First-principles data

According to DFT-HSE06, the (11-20) facet of trigonal BaCd2CTe (P3m1) (8.8 Å film) has an electron affinity of 3.0 eV.
At the HSE06@PBE level, a sheet of BiSbSeTe2 (C2/m) (1 layer) shows an electron affinity of 4.1 eV.
According to r2SCAN+D3(BJ), a sheet of MoW2S6 (Cm) (2 layers) (remark: doubtful) has an electron affinity of 4.2 eV.
At the DFT-PBE level, the (10-11) facet of trigonal CaZn2As2 (P-3m1) (9.7 Å film) shows an electron affinity of 3.9 eV.
According to optB88-vdW, a freestanding sheet of Ge2Bi2InGaSe8 (remark: doubtful) has an electron affinity of 5.3 eV.
According to DFT-r2SCAN, the (110) facet of rock-salt LiH (5.7 Å film) has an electron affinity of 0.8 eV.
At the DFT (LDA) level, the (111) facet of vacancy-ordered double perovskite Cs2SnCl6 (6.2 Å film) shows an electron affinity of 4.3 eV.
According to DFT-HSE06, the (110) facet of tetragonal ordered Mg0.5Zn0.5O (P4/mmm) (6.4 Å film) has an electron affinity of 2.9 eV.
According to DFT-PBE, the (010) facet of orthorhombic Ta2O5 (Pmmn) (13.0 Å film) has an electron affinity of 4.3 eV. In experiments on Ta2O5 (phase not stated), the electron affinity is 3.3 eV.
According to DFT-HSE06, the (11-20) facet of hexagonal NaAuSe (P6_3/mmc) (8.8 Å film) has an electron affinity of 2.8 eV.
According to DFT (LDA), the (001) surface of SrF2 (Pnma) (3.7 Å film) has an electron affinity of 0.9 eV.
According to DFT-r2SCAN, the (001) facet of columbite TiO2 (9.8 Å film) has an electron affinity of 4.4 eV. In the lab, TiO2 (rutile, P42/mnm) shows an electron affinity of 3.9 eV (approximate).